clean NiAl(110) slab, C atom (bonded to 3 H and C; one of 2 alike) of intact adsorbed SiH3(NEt2), θ = 1.08 nm⁻² | r²SCAN ΔSCF on r²SCAN+rVV10 geometries (remark: not checked against measurements; the hole is probably overscreened in this small cell) | core-level C 1s binding-energy shift (relative to C bonded to 3 H and C in gaseous SiH3(NEt2), after adding the adsorbate-free surface's work function): -0.62 eV | final-state (screening) part of the C 1s shift (relative to C bonded to 3 H and C in gaseous SiH3(NEt2), after adding the adsorbate-free surface's work function): -1.79 eV
Mo(110) slab with a p(2×1) array of O adatoms in threefold-coordinated hollows (½ monolayer), C atom (bonded to H, 2 C and Ru; one of 6 alike) of intact adsorbed (benzene)(1,3-cyclohexadiene)ruthenium, θ = 0.89 nm⁻² | r²SCAN ΔSCF on r²SCAN+rVV10 geometries (remark: not checked against measurements; partly dissociated, with a bond stretched by over 18%; at best metastable, as a reacted form is lower) | core-level C 1s binding-energy shift (relative to C bonded to H, 2 C and Ru in gaseous Ru(C6H6)(chd), 1.42, 1.43 and 2.13 Å from its heavy neighbours, after adding the adsorbate-free surface's work function): -0.34 eV | initial-state part of the C 1s shift (relative to C bonded to H, 2 C and Ru in gaseous Ru(C6H6)(chd), 1.42, 1.43 and 2.13 Å from its heavy neighbours, after adding the adsorbate-free surface's work function): 1.65 eV | final-state (screening) part of the C 1s shift (relative to C bonded to H, 2 C and Ru in gaseous Ru(C6H6)(chd), 1.42, 1.43 and 2.13 Å from its heavy neighbours, after adding the adsorbate-free surface's work function): -1.99 eV
H-covered Ru(0001) (θ = 1 ML, fcc sites), C atom (in C11H24HfN3, which has no bond to the surface; bonded to 3 H and N; 7.1 Å above the adsorbate-free surface's top heavy atom; one of 5 alike) of reacted HfCp(NMe2)3 (turned into C11H24HfN3 (with H from the slab, with no bond to the surface)), θ = 0.99 nm⁻² | r²SCAN ΔSCF on r²SCAN+rVV10 geometries (remark: not checked against measurements; other products may be lower; the hole is probably overscreened in this small cell; a charge-transfer final state, so the main line may lie higher) | C 1s core-electron binding energy shift (ΔCEBE) from C attached to 3 H and one N in gaseous CpHf[N(CH3)2]3, with the surface's pre-adsorption work function φ added: 1.54 eV | final-state (screening) part of the C 1s shift (relative to C bonded to 3 H and N in gaseous HfCp(NMe2)3, after adding the adsorbate-free surface's work function): -0.99 eV
amorphous SiO2 with 4.1 OH per nm², C atom (in C8H20HfN2; bonded to 2 H, N and C; one of 4 alike) of the adsorbed product of the step O-H* + O-Hf(NEt2)3* → (O)2Hf(NEt2)2* + HNEt2 (earlier: Hf(NEt2)4 binds at O-H and loses NEt2 as HNEt2), coverage 0.69 per nm² | r²SCAN ΔSCF on r²SCAN+rVV10 geometries (remark: not checked against measurements; one small patch, and a learned potential made the glass; the surface is metastable, as it has a lower form; the product may have lower forms) | core-level C 1s binding-energy shift (relative to C bonded to 2 H, N and C in gaseous Hf(NEt2)4): -0.02 eV | initial-state part of the C 1s shift (relative to C bonded to 2 H, N and C in gaseous Hf(NEt2)4): 0.52 eV | final-state (screening) part of the C 1s shift (relative to C bonded to 2 H, N and C in gaseous Hf(NEt2)4): -0.54 eV